First-principles data

AsHfRbSe (P2_1/m) / DFT (r2SCAN) / bulk elastic modulus: 48 GPa